{"compound": "BaAgSeF", "space_group": "P4/nmm, tetragonal", "system": "Mn_Ag defect, in the growth that favours it most", "method": "r2SCAN with HSE06 band edges", "remark": "further charges may be stable", "formation energy in the +1 charge state with the Fermi level at the valence band maximum [eV]": -0.95}
{"compound": "CaSc2TiO6", "space_group": "R3", "system": "Ca vacancy, in the growth that favours it most", "method": "r2SCAN with HSE06 band edges", "formation energy in the +2 charge state with the Fermi level at the valence band maximum [eV]": 0.52}
{"compound": "ZnZrNb2O8", "space_group": "P2, monoclinic", "system": "Nb_Zr defect, in the growth that favours it most", "method": "r2SCAN with HSE06 band edges", "formation energy in the +1 charge state with the Fermi level at the valence band maximum [eV]": -3.67, "formation energy in the 0 charge state with the Fermi level at the valence band maximum [eV]": 0.28, "formation energy in the -1 charge state with the Fermi level at the valence band maximum [eV]": 4.51}
{"compound": "tricalcium tungstate", "space_group": "R-3, rhombohedral", "system": "V_W defect, site 3a at 0 0 0, in the growth that favours it most", "method": "r2SCAN with HSE06 band edges", "formation energy in the +4 charge state with the Fermi level at the valence band maximum [eV]": 3.95, "formation energy in the +3 charge state with the Fermi level at the valence band maximum [eV]": 3.90, "formation energy in the +2 charge state with the Fermi level at the valence band maximum [eV]": 4.75, "formation energy in the +1 charge state with the Fermi level at the valence band maximum [eV]": 6.43, "formation energy in the 0 charge state with the Fermi level at the valence band maximum [eV]": 8.33, "formation energy in the -1 charge state with the Fermi level at the valence band maximum [eV]": 10.62}
{"compound": "Ca5ZnO6", "space_group": "C2/m", "system": "Cl on O's site, site 8j at 0.24 0.34 0.75, in the growth that favours it most", "method": "r2SCAN with HSE06 band edges", "remark": "further charges may be stable", "formation energy in the +1 charge state with the Fermi level at the valence band maximum [eV]": -1.40}
{"compound": "Bi2(SO4)(TeO3)2", "space_group": "C2/c", "system": "C on O's site, site 8f at 0.2 0.39 0.01, in the growth that favours it most", "method": "r2SCAN with HSE06 band edges", "remark": "further charges may be stable", "formation energy in the +2 charge state with the Fermi level at the valence band maximum [eV]": -0.38}
{"compound": "hexagonal lanthanum(III) oxide", "system": "Pd_La defect, in the growth that favours it most", "method": "r2SCAN with HSE06 band edges", "remark": "further charges may be stable", "formation energy in the +3 charge state with the Fermi level at the valence band maximum [eV]": -1.21, "formation energy in the +2 charge state with the Fermi level at the valence band maximum [eV]": -0.34, "formation energy in the +1 charge state with the Fermi level at the valence band maximum [eV]": 0.54}
{"compound": "Cu2TiTe3", "space_group": "C2/m, monoclinic", "system": "F_Te defect, site 4i at 0.42 0 0.64, in the growth that favours it most", "method": "r2SCAN with HSE06 band edges", "remark": "further charges may be stable", "formation energy in the -1 charge state with the Fermi level at the valence band maximum [eV]": 2.14}
{"compound": "palladium iodate", "space_group": "Pbca, orthorhombic", "system": "Cu_i defect, in equilibrium with the phases into which the crystal would decompose", "method": "r2SCAN+rVV10 with HSE06 band edges", "formation energy in the +2 charge state with the Fermi level at the valence band maximum [eV]": 0.42}
{"compound": "ordered Zr0.75Ti0.25O2", "space_group": "I-42m, tetragonal", "system": "Ti_Zr defect, site 4d at 0 0.5 0.25, in the growth that favours it most", "method": "r2SCAN with HSE06 band edges", "remark": "further charges may be stable", "formation energy in the 0 charge state with the Fermi level at the valence band maximum [eV]": 0.17}
{"compound": "spinel ZnGa2O4", "space_group": "Fd-3m", "system": "interstitial O, in the growth that favours it most", "method": "r2SCAN with HSE06 band edges", "formation energy in the +3 charge state with the Fermi level at the valence band maximum [eV]": 1.83}
{"compound": "CaCuSF", "space_group": "P4/nmm, tetragonal", "system": "Mn_Cu defect, in the growth that favours it most", "method": "r2SCAN with HSE06 band edges", "formation energy in the +1 charge state with the Fermi level at the valence band maximum [eV]": -0.10}
{"compound": "ordered In0.25Ga0.75N", "space_group": "P-43m, cubic", "system": "Fe_Ga defect, in equilibrium with the phases into which the crystal would decompose", "method": "r2SCAN with HSE06 band edges", "formation energy in the +3 charge state with the Fermi level at the valence band maximum [eV]": -0.14, "formation energy in the +2 charge state with the Fermi level at the valence band maximum [eV]": -0.29, "formation energy in the +1 charge state with the Fermi level at the valence band maximum [eV]": -0.15}
{"compound": "Li8Nb2O9", "space_group": "P-1", "system": "Cl on O's site, site 2i at 0.42 0.36 0.06, in the growth that favours it most", "method": "r2SCAN with HSE06 band edges", "remark": "further charges may be stable", "formation energy in the +1 charge state with the Fermi level at the valence band maximum [eV]": -2.18}
{"compound": "Ti2O(PO4)2", "space_group": "P-1, triclinic", "system": "V_O defect, site 2i at 0.13 0.78 0.98, in the growth that favours it most", "method": "r2SCAN with HSE06 band edges", "formation energy in the +2 charge state with the Fermi level at the valence band maximum [eV]": -4.61, "formation energy in the +1 charge state with the Fermi level at the valence band maximum [eV]": -1.44}
{"compound": "Sb2O3", "space_group": "Pccn", "system": "interstitial Cu, in the growth that favours it most", "method": "r2SCAN with HSE06 band edges", "formation energy in the +1 charge state with the Fermi level at the valence band maximum [eV]": -0.26}
{"compound": "Rb2Li14Pb3O14", "space_group": "Immm", "system": "Cr on Li's site, site 8l at 0 0.35 0.27, in the growth that favours it most", "method": "r2SCAN with HSE06 band edges", "remark": "further charges may be stable", "formation energy in the +2 charge state with the Fermi level at the valence band maximum [eV]": 0.01}
{"compound": "Ca2LaNbO6", "space_group": "Pc, monoclinic", "system": "W_Nb defect, in the growth that favours it most", "method": "r2SCAN with HSE06 band edges", "formation energy in the +1 charge state with the Fermi level at the valence band maximum [eV]": -3.35, "formation energy in the 0 charge state with the Fermi level at the valence band maximum [eV]": 0.73, "formation energy in the -1 charge state with the Fermi level at the valence band maximum [eV]": 5.24}
{"compound": "yttrium(III) borohydride", "space_group": "Fm-3c, cubic", "system": "Y_i defect, in equilibrium with the phases into which the crystal would decompose", "method": "r2SCAN with HSE06 band edges", "remark": "further charges may be stable", "formation energy in the +1 charge state with the Fermi level at the valence band maximum [eV]": -0.32}
{"compound": "Ag2W2O7", "space_group": "P-1", "system": "Cl on O's site, site 2i at 0.17 0.51 0.7, in equilibrium with the phases into which the crystal would decompose", "method": "r2SCAN with HSE06 band edges", "formation energy in the +1 charge state with the Fermi level at the valence band maximum [eV]": 0.32}
{"compound": "B3 magnesium sulphide", "system": "P_S defect, in the growth that favours it most", "method": "r2SCAN with HSE06 band edges", "formation energy in the +3 charge state with the Fermi level at the valence band maximum [eV]": -0.70, "formation energy in the +2 charge state with the Fermi level at the valence band maximum [eV]": 0.15, "formation energy in the +1 charge state with the Fermi level at the valence band maximum [eV]": 0.66}
{"compound": "NaPr(SeO4)2", "space_group": "P-1", "system": "N on O's site, site 2i at 0.27 0.8 0.98, in equilibrium with the phases into which the crystal would decompose", "method": "r2SCAN with HSE06 band edges", "remark": "further charges may be stable", "formation energy in the +2 charge state with the Fermi level at the valence band maximum [eV]": 0.11}
{"compound": "calcium orthogermanate", "space_group": "Pnma, orthorhombic", "system": "N_O defect, site 4c at 0.41 0.25 0.26, in the growth that favours it most", "method": "r2SCAN with HSE06 band edges", "formation energy in the +3 charge state with the Fermi level at the valence band maximum [eV]": -0.71, "formation energy in the +2 charge state with the Fermi level at the valence band maximum [eV]": 0.13}
{"compound": "Mg3(BO3)2", "space_group": "Pnnm", "system": "Ge on B's site, in the growth that favours it most", "method": "r2SCAN with HSE06 band edges", "formation energy in the +1 charge state with the Fermi level at the valence band maximum [eV]": -1.56}